With r2SCAN molecular dynamics, we obtain for the recoil ejection of O from the surface of surface obtained by adding 13.3 O atoms per nm² to bare Al(110) (one trajectory with 10.72 eV imparted along the outward normal to the topmost atom, O, held to the surface by 2 O-Al bonds, 0.90 nm² surface cell at 0 K) a rise of the O (at 4.86 fs) of 0.54 Å, a rise of the O (at 10.49 fs) of 1.07 Å, a rise of the O (at 16.59 fs) of 1.50 Å, a rise of the O (at 26.66 fs) of 2.02 Å, a rise of the O (at 39.33 fs) of 2.54 Å and a rise of the O (at 54.89 fs) of 3.06 Å.
With r2SCAN, we obtain for Ru on Ir's site in Ir in Fm-3m (108-site supercell) a Bader charge of Ru of 0.37 e, a shortest Ru-Ir distance of 2.71 Å, a displacement of Ru off the lattice site of 0.00 Å, a coordination number of Ru of 12, a relaxation volume of -0.8 Å³ and an isotropic value of the elastic dipole tensor of -1.9 eV.
Calculations on the aqueous oxidation of the Si-H bond of Si(SiH3)3-H (a cluster model of silicon) by H2O2 with HF (3 further explicit waters, etchant at 1 mol/L, its parts already together, one-step oxidation) with ωB97M-V/SMD//B3LYP-D4 (remark: this method missed its lab check) yield a continuum solvation part of the Gibbs energy barrier at 25 °C of -21.4 kJ/mol, a zero-point part of the Gibbs energy barrier at 25 °C of -6.0 kJ/mol and a thermal enthalpy part of the Gibbs energy barrier at 25 °C of 3.2 kJ/mol.
With rev-vdW-DF2, we obtain for the band of the Hf-O stretch of OH bonded to Hf (mixed with the bend of OH bonded to Hf; the 2nd highest in wavenumber of 3 such; one mode per cell) at the reacting site before the step Hf-O-H* + SiH(NMe2)3 → Hf-O-SiH(NMe2)2* + HNMe2 (earlier: HfCl4 binds at O-H and loses Cl as HCl, then H2O replaces the grafted group's Cl with OH, releasing HCl (three times)) on α-cristobalite SiO₂(101) surface with 4.9 single silanol groups per nm² (in-plane cell area of 1.6 nm²) (remark: such values missed their lab check in r2SCAN+rVV10; less sure, as it couples to atoms that were held) a harmonic wavenumber of 609 cm-1.
With HSE06 ΔSCF on r2SCAN geometries, we obtain for the complex formed by a vacancy on the phosphorus sublattice and a cadmium substitutional on indium in zinc-blende InP (charge 0, atom: P with 1 Cd at 2.49 Å and 3 In at 2.54 to 2.55 Å, 2.5 Å from the defect) (remark: such values missed their lab check, which had only other elements; one k-point can split like atoms by about 0.3 eV) a core-level P 2p binding-energy shift (relative to the perfect crystal) of -0.24 eV.
Calculations on a surface Rh atom (bonded to H and 9 Rh, and to C of the adsorbate; 0.1 Å above the adsorbate-free surface's top heavy atom) beside the adsorbed product of the step AlMe3 → AlMe2* + Me* on clean Rh(111) surface (adsorbed at a surface density of 1.01 × 10¹⁴ per cm²) with r2SCAN on r2SCAN+rVV10 geometries (remark: the product may have lower forms) yield a Bader charge of Rh (ground state) of 0.03 e and a Bader charge of Rh (with the core hole, counting its charge) of -0.09 e.
Calculations on Al–P bond cleavage in Al(OH)₂(H₂O)-PH₂ (a cluster model of AlP) by HBr in aqueous solution (1 M pre-complexed etchant, +3 explicit H2O, new metal-ligand bond forms first) with ωB97M-V/SMD//B3LYP-D4 (remark: this method missed its lab check; in ωB97M-V/SMD it lies below a neighboring minimum, so is no barrier from that side; includes the metal's uptake of water; the metal may hold too few waters) yield a Gibbs energy of the third transition state relative to the separated reactants (Al-P breaks, 25 °C) of -61.9 kJ/mol.
With r2SCAN+rVV10, we obtain for bare SrO-terminated tetragonal SrTiO₃(001) after adsorption of 9.9 HBr per nm² (surface area of 1.21 nm² per cell) (remark: a lower structure may exist; a rebuilt layer, which a real surface needn't reach; from a provisional projection) a mean Br-Sr ICOHP (added Br bonded to 3 Sr, with at least one of those over 0.6 Å above it) of -0.84 eV and a mean Br-Sr bond order ICOBI (added Br bonded to 3 Sr, with at least one of those over 0.6 Å above it) of 0.13.
Calculations on initially bare Si(111), with adatoms and rest atoms (2×2), after adsorbing 10.4 H per nm² (1.53 nm² cell) with r2SCAN+rVV10 (remark: a rebuilt layer, which a real surface needn't reach) yield a number of broken back bonds in the cell of 10.
With RPBE, we obtain for interstitial B at the coincidence interface of B20 CoSi(001) with Ta-terminated WC-type TaN(0001) (area per solute 1.54 nm², supercell with 8:21 surface cells, rotation angle 0°, in-plane strains in TaN of -0.5% and -1.5%) (remark: the same calculation in r2SCAN missed its lab check; an idealized interface, with no sites tried inside the TaN; the interface was relaxed in a higher electronic state; the host has moments that may be an artifact; the conductor would break within itself first) a Rice-Wang change in the work of separation per solute atom (negative if embrittling) (solute on the TaN fracture surface) of 0.09 eV.
With LAK on r2SCAN geometries, we obtain for InAlP2 (P-4m2) with C on 3.12% of the In sites (3.4×10²⁰ cm⁻³) (ordered alloy, periodic array of neutral dopants, at the undoped r2SCAN lattice, site symmetry m, no spin-orbit coupling) (remark: not checked against measurements; another form is close in energy, and other methods may prefer it; other states lie between the host-like edges) a calculated change in the band gap on doping (between the host-like band edges) of -0.001 eV.
With r2SCAN, we obtain for a titanium substitutional on aluminum in 2H-AlN (net magnetization 1 μB (q = 0), 2 μB (q = -1)) (remark: such values missed their lab check) a relaxation energy (charge 0, from the geometry of charge -1) of 0.75 eV, a Huang Rhys factor (charge 0, from the geometry of charge -1) of 11, an effective phonon energy (charge 0, along the 0/-1 configuration coordinate) of 59 meV, a relaxation energy (charge -1, from the geometry of charge 0) of 0.69 eV, a Huang Rhys factor (charge -1, from the geometry of charge 0) of 11 and an effective phonon energy (charge -1, along the 0/-1 configuration coordinate) of 54 meV.
Calculations on the reaction MoO2I2* → MoOI2* + O* on Mo(110) precovered with 10.7 O per nm² (1.12 nm² cell) with harmonic transition-state theory on RPBE//rev-vdW-DF2 (remark: the layer has a lower arrangement that the search missed; the barrier may be far too high, as the path may not begin at the reactant's lowest pose; the layer rearranges into a higher form than its reference, and a lower one may exist) yield a log10 of the reaction probability per collision from the gas (300 °C, if the layer doesn't block it) of -2.7.
Calculations on Si-Si bond cleavage in SiH(SiH₃)₂-SiH₃ (a cluster model of silicon) by HF₂⁻ in aqueous solution (associative pathway, 2 additional explicit waters, etchant concentration 1 mol/L) with LC-ωPBE-D3(BJ)/SMD//B3LYP-D4 (remark: this method missed its lab check) yield a Gibbs energy of the product complex relative to the separated reactants (25 °C) of -39.7 kJ/mol.
With PBEsol, we obtain for a 4-atom Zn cluster on monolayer MoTe2 (lowest form found, unreacted with the surface) (remark: the same calculation in r2SCAN+rVV10 missed its lab check) a binding energy per atom against isolated adatoms (positive if bound) of 0.31 eV, an energy to detach one atom as an isolated adatom of 0.37 eV, an energy per atom relative to the bulk metal of 1.07 eV, a binding energy per atom against free atoms (positive if bound) of 0.51 eV and an energy to split into adsorbed clusters of 2 and 2 atoms of 0.70 eV.
Calculations on the reaction Se-Se + H2 → Se-H + H-Se of one molecule with one Se-Se bond in vitreous GeSe₂ (at one 2.35 Å bond picked as typical, with the attacked Se bonded to 1 Se and 1 Ge, and the leaving Se to 1 Se and 1 Ge at an angle of 94° to the bond, in the product) with r2SCAN+rVV10 (remark: a learned potential made the glass) yield a Bader charge of the attacked Se of -0.18 e, a Bader charge of the leaving Se of -0.16 e, a Bader charge of the molecule's attacking H of -0.03 e and a Bader charge of the transferred H of -0.02 e.
With r2SCAN ΔSCF, we obtain for an O atom (bonded to 3 Al at 1.87 to 1.93 Å and 1 Ti at 2.20 Å; bonded to the added Al; 2.1 Å into the amorphous Al2O3 from the electrode's outer plane) at Al on N's site (2.1 Å into the amorphous Al2O3 from the electrode's outer plane) in a stack of TiN(001)/a-Al₂O₃/TiN(001) stack with 5.2 extra O atoms per nm² (remark: atoms' shifts narrowly missed their lab check; one small model of the interface; the stack has a lower, rebuilt form; includes a wider rearrangement of the stack; atoms move off their sites; the oxide's binding energies are probably too high) a core-level O 1s binding energy (from the Fermi level, calibrated to one measured line) of 531.97 eV.
Calculations on a Hf atom (bonded to 5 O at 1.96 to 2.28 Å and 2 H at 2.00 to 2.33 Å; bonded to the added H; 1.5 Å into the amorphous HfO2 from the interface) at an O vacancy with added 2 H (charge 0; 0.6 Å into the amorphous HfO2 from the interface) in a stack of a-HfO₂ on a-SiO₂ with r2SCAN ΔSCF on HSE06 geometries (remark: atoms' shifts narrowly missed their lab check; one small model of the interface; includes a wider rearrangement of the stack; the frozen core made Hf's shifts 21% too large in test molecules) yield a core-level Hf 4f binding-energy shift (relative to the mean line inside the amorphous HfO2 without the defect) of -0.05 eV.
With PBEsol on HSE06 geometries, we obtain for In on Ge's site next to N on Ge's site in diamond-cubic Ge in Fd-3m (at the measured lattice, charge -1, spin 1/2, about C3v symmetry, nucleus: Ge with 1 N at 2.06 Å and 3 Ge at 2.49 to 2.51 Å, with the most spin, mean of 3 alike) (remark: the cell is far too small for this state; sensitive to the k-mesh) a net spin on the atom (in its Voronoi cell) of 0.052 electrons.
With ωB97M-V//ωB97X-D3(BJ), we obtain for the gas-phase dissociative electron attachment e⁻ + TiH(vinyl)3 → Ti(vinyl)3 + H⁻ (remark: not checked against measurements) a thermochemical threshold energy at 0 K of 1.59 eV.
Calculations on a Zn atom (bonded to 4 O; 3.54 Å from the defect) at interstitial H (charge -1; as H on metal; nearest metals Zn at 1.6 Å, Zn at 1.6 Å, Ga at 3.0 Å, Zn at 3.5 Å and Zn at 3.6 Å) in amorphous gallium zinc oxide with an atomic Ga:Zn ratio of 1:2 with r2SCAN (remark: not checked against measurements; a learned potential made the glass; usually not the lowest form at this charge; includes a lasting rearrangement of the glass; without the cell's charged background, about 0.2 eV higher per unit of positive charge; with the core hole its sign may differ) yield an initial-state Zn 1s binding-energy shift (relative to its element's mean in the defect-free film) of 0.38 eV and an initial-state Zn 1s binding-energy shift (relative to the same atom without the defect) of 0.06 eV.
Calculations on the reaction CCHCHCHCHC* → 2 CHCHC* on Si/Ti-terminated C54-TiSi2(131) (axes a < b < c) with harmonic transition-state theory on rev-vdW-DF2 (remark: this method missed its lab check on barriers) yield a log10 of the forward rate constant in s⁻¹ (200 °C) of 2.0, a log10 of the forward rate constant in s⁻¹ (300 °C) of 4.0, a log10 of the forward rate constant in s⁻¹ (400 °C) of 5.4 and a log10 of the backward rate constant in s⁻¹ (300 °C, per site at unit coverages) of 1.2.
With HSE06, we obtain for the complex formed by an yttrium substitutional on hafnium and a tantalum substitutional on hafnium in m-HfO₂ (charge -1, spin 1/2, about C1 symmetry, nucleus: Ta with 7 O at 2.00 to 2.24 Å, part of the defect and with the most spin) (remark: transition-metal guests' couplings missed their lab check; much of the isotropic part may be the PAW potential's error; the PAW potential made test molecules' isotropic parts too large; the orbital term is left out, and may be large; the isotropic part lacks core polarization; in a test radical the isotropic part was over 25% off the all-electron value) a principal ¹⁸¹Ta hyperfine value (smallest in size) of -340 MHz, a principal ¹⁸¹Ta hyperfine value (middle in size) of -443 MHz and a principal ¹⁸¹Ta hyperfine value (largest in size) of -604 MHz.
With DD-RSH-CAM, we obtain for Sc on B's site in BN in F-43m (remark: less sure for a partly filled d or f shell) a transition level above valence band (+1/0) of 0.21 eV and a transition level below conduction band (+1/0) of 6.33 eV.